Calculated properties

According to r2SCAN, Ba2Sn3Ge2 [C2/m] has a PDOS(E$_{F}$) of barium 5d orbitals per eV per atom of Ba of 0.26, a PDOS(E$_{F}$) of tin 5s orbitals per eV per atom of Sn of 0.038, a PDOS(E$_{F}$) of tin 5p orbitals per eV per atom of Sn of 0.27, a PDOS(E$_{F}$) of germanium 4s orbitals per eV per atom of Ge of 0.028 and a PDOS(E$_{F}$) of germanium 4p orbitals per eV per atom of Ge of 0.26. At the r2SCAN level, ZrPdSi [P21/m] shows a L* value of 78, an a* of 0.00, a yellowness (b*) of 3 and a chroma C* of 3. At the r2SCAN level, Sc1 Zn1 Zr2 [Cm] shows an enthalpy of formation of -0.12 eV atom⁻¹. At the r2SCAN level, Mg1 Ni1 Y1 Zn1 [F$\bar{4}$3m] shows an average Y Bader charge of 1.50 e, an average Mg Bader charge of 1.51 e, an average Ni Bader charge of -1.64 e and an average Zn Bader charge of -1.36 e. According to r2SCAN, H1 Mg2 P1 [R$\bar{3}$m] has an average Mg Bader charge of 1.64 e, an average P Bader charge of -2.44 e and an average H Bader charge of -0.84 e. According to r2SCAN, As4 Co1 Pd1 [P2/m] has a PDOS(E$_{F}$) of cobalt 3d orbitals per eV per atom of Co of 0.27, a PDOS(E$_{F}$) of palladium 4d orbitals per eV per atom of Pd of 0.080, a PDOS(E$_{F}$) of arsenic 4s orbitals per eV per atom of As of 0.014 and a PDOS(E$_{F}$) of arsenic 4p orbitals per eV per atom of As of 0.20. At the r2SCAN level, the 121Sb Mössbauer spectrum of Yb2ScSbO6 [P21/c] shows a δ$_{IS}$ (Sb, rel. to InSb) of 5.07 mm/s, a Sb quadrupole coupling constant of 0.79 mm/s, an EFG V$_{zz}$ (Sb) of -1.80 ×10²¹ V/m² and a η$_{Q}$(Sb) of 0.73. At the r2SCAN level, BaCu2Si2O7 [Pnma] shows an average electron effective mass of 9.30 m_e. According to r2SCAN, Sc12 Y1 Zr5 [C2/m] has a magnetic moment per atom of 0.17 μB/atom. At the r2SCAN+rVV10 level, Br6 Cd2 K1 Rb1 [C2/c] shows an EFG V$_{zz}$ (Rb) of 2.94 ×10²¹ V/m², a η$_{Q}$(Rb) of 0.86, an absolute value of the nuclear quadrupole coupling constant of rubidium of 9.48 MHz, a highest pure quadrupole resonance frequency of rubidium of 5.29 MHz, an EFG V$_{zz}$ (K) of 0.79 ×10²¹ V/m² and a η$_{Q}$(K) of 0.07. At the r2SCAN level, Ac1 Mg2 N4 Nb1 [Pmn2$_{1}$] shows an average Mg Bader charge of 1.69 e, an average Ac Bader charge of 2.03 e, an average Nb Bader charge of 2.29 e and an average N Bader charge of -1.93 e. At the r2SCAN level, Co3 Cr2 Zn1 [P4/mmm] shows a volume-specific absorption cross-section σ$_{abs}$/V of a small sphere in H₂O (400–700 nm) of 8.3 μm²/μm³ and a volume-specific absorption cross-section σ$_{abs}$/V of a small sphere in H₂O (700–1350 nm) of 3.5 μm²/μm³. At the r2SCAN+rVV10 level, Br2 I4 Li1 U1 [C2/m] shows a modulus of the U atomic spin moment with SO coupling of 1.19 μ_B. According to r2SCAN, LaNiCuGaSn [P4/nmm] has a volume-specific absorption cross-section σ$_{abs}$/V of a small sphere in H₂O (400–700 nm) of 20 μm²/μm³ and a volume-specific absorption cross-section σ$_{abs}$/V of a small sphere in H₂O (700–1350 nm) of 6.3 μm²/μm³. At the r2SCAN level, Ag1 Al1 La1 [C2/m] shows a volume per atom of 24.4 A^3/atom. At the r2SCAN level, Sr3Cu6P5 [Pmmn] shows a nearest-neighbour Cu–P distance of 2.32 angstrom, a NN Cu–Cu separation of 2.47 angstrom and a nearest-neighbour Sr–P distance of 3.05 angstrom.